SevenNet-0 (machine-learned potential) gives Au4InSb3O8 (space group R-3m) (remark: doubtful: the cell and its end members may not have kept one structure) a ΔE_mix vs. R-3m AuInO2 and R-3m AuSbO2 of 2.582 meV/atom.

HISS gives a (100) surface slab of Cu5Zn2Al (~7 Å thick ({110} of the parent tetragonal lattice), outermost Al replaced by In) (remark: doubtful) a density of states N(E) averaged over approximately EF ± 0.2 eV of 0.280 states/eV per atom.

rVV10 predicts that Np2Se5 (001) (space group P42/nmc) (t_film = 15.5 Å) has a density of states N(E) averaged over approximately EF ± 0.2 eV of 1.044 states/eV per atom and a spin polarisation near the Fermi level of 87.81 %.

PET-OMat-S (machine-learned potential) predicts that Pd3NiSi4 (space group Pm) has an incompressibility of 147 GPa.

PBEsol gives substitutional Zr on the Ti site (Zr_Ti) in K2CdTiO4 (space group I-4) (1 out of 4) a ΔE_sub of 0.04 eV.

r2SCAN+D3(BJ) gives Sn2PtS5Se (space group Cm) a volume per atom of 22.2 Å³/atom.

PBEsol predicts that substitutional Te on the Se site (Te_Se) (site 4 of 5) in a sheet of Ga6Se5S (1 out of 15) (remark: doubtful) has an electron affinity χ of 3.84 eV.

LDA predicts that Sr6N2BiSb (space group Fm-3m) (remark: doubtful: the gap is so narrow that the bands may be inverted) has an electron effective mass of 0.16 mₑ.

r2SCAN+D3(BJ) gives a neutral Se-on-S antisite in NbMoSSe3 (space group Pmm2) (24-atom cell) a density of states N(E) averaged over approximately EF ± 0.4 eV of 0.451 states/eV per atom.

mBEEF gives ordered Cs0.5Rb0.5YSe2 (11-20) (space group P-6m2) (t_film = 6.3 Å) an electron affinity χ of 2.21 eV.

PBEsol predicts that AgCuF6 (11-20) (space group R-3) (t_film = 5.2 Å) has a magnetization M of 0.00 μB/atom.

HSE06 gives a neutral Ni vacancy (V_Ni) (9-fold site) in YNi4Ga6 (space group P-6m2) (33-site supercell) a density of states N(E) averaged over approximately EF ± 0.4 eV of 0.289 states/eV per atom.

MACE-MPA-0 (machine-learned potential) gives neutral interstitial Si (Si_i) in La8SiBi5 (space group I-4) (28-atom cell, chemical potentials of the pure elements) a ΔEf of -0.13 eV.

PBEsol predicts that BaY2Se3 (space group C2/m) has a volume per atom of 26.2 Å³/atom.

PET-OMAD-S (machine-learned potential) predicts that V7Mo2 (space group C2/m) has a Hill shear modulus of 29.13 GPa, a Young's modulus E in the Hill approximation of 82.99 GPa, a polycrystalline Poisson's ratio ν (Hill average) of 0.424, a speed of sound (longitudinal, polycrystalline) of 5.426 km/s, a transverse elastic wave velocity in the polycrystal of 1.968 km/s and a ΘD (elastic) of 279.8 K.

r²SCAN predicts that alpha-cristobalite beryllium difluoride has a formation energy of -3.50 eV atom⁻¹. In the lab, BeF2 (phase not stated) shows a formation enthalpy of -1026.8 kJ/mol (298 K).

PET-OMat-S (machine-learned potential) gives CaO2 (calcium dioxide) (space group Pna21) a volume per atom of 12.9 Å³/atom.

r²SCAN predicts that the (110) surface of HfZr2TiN4 (space group P4mm) (11.2 Å film) has a calculated VBM–CBM gap of 0.00 eV.

optB88-vdW gives Mg2RuGa (10-10) (space group P63/mmc) (t_film = 7.5 Å) a calculated VBM–CBM gap of 0.00 eV.

HSE06 gives neutral antisite vanadium on the Mo sublattice in V2MoCr (space group P4/mmm) (32-site supercell) a density of states N(E) averaged over approximately EF ± 0.4 eV of 0.774 states/eV per atom.

DD-r2SCANH predicts that Zn substituting for Cd in Cu2CdSiS2Se2 (space group C2) (1 in 4) has a calculated largest eigenvalue gap in the neighborhood of the Fermi level of 2.012 eV and a calculated E_gap (HOMO-LUMO) of 2.012 eV.

MACE-MPA-0 (machine-learned potential) gives a neutral vanadium vacancy (Vac_V) in ZrVMn4 (space group F-43m) (24-atom cell, chemical potentials of the pure elements) a ΔEf of 2.63 eV.

HSE06 gives a neutral Se vacancy (V_Se) (site 5 of 6) in RaGa2SiSe6 (space group P1) (30-site supercell) an average displacement of first-nearest-neighbor atoms away from the defect site of -0.410 Å and a largest atomic shift in the host crystal of 0.608 Å.

MACE-MPA-0 (machine-learned potential) gives NbAuAl (11-20) (space group P63/mmc) (t_film = 6.6 Å) an E_surf of 1.38 J/m2.

PBEsol predicts that Na3Ca2TaO6 (001) (space group Fddd) (t_film = 4.9 Å) has an electron affinity χ of 1.26 eV.

r²SCAN gives a (10-10) surface slab of Ba5Ca (~13 Å slab cut parallel to {11-20} of the hexagonal parent structure, with Sr occupying the outermost Ba sites) a calculated VBM–CBM gap of 0.00 eV.

PET-OMAD-S (machine-learned potential) gives V6Au (space group R-3) an elastic constant C44 of 45.34 GPa, a polycrystalline Poisson's ratio ν (Hill average) of 0.385, a speed of sound (longitudinal, polycrystalline) of 5.208 km/s, a transverse elastic wave velocity in the polycrystal of 2.255 km/s and a ΘD (elastic) of 318.7 K.

PBEsol+DMFT gives MoCrPt14 (space group P4/mmm) (remark: doubtful: differences from other cells or methods may come from unequal k-meshes, smearings or other settings) a largest paramagnetic-state d-shell local moment at long times of 3.616 μ_B and an instantaneous d-shell moment (maximum over sites) of 3.824 μ_B.

r²SCAN gives LaNi2Al3 (space group P6/mmm) a density of states N(E) averaged over approximately EF ± 0.4 eV of 0.623 states/eV per atom.

r²SCAN predicts that Ag2Al (010) (space group Cm) (t_film = 4.4 Å) has an E_surf of 1.14 J/m2.

optPBE-vdW predicts that a neutral Ge interstitial in CoNbGe2 (space group P4/nmm) (32-atom cell) has a density of states N(E) averaged over approximately EF ± 0.4 eV of 0.640 states/eV per atom.

HSE06 predicts that Ag8Cu (space group P-31m) has a density of states N(E) averaged over approximately EF ± 0.2 eV of 0.208 states/eV per atom.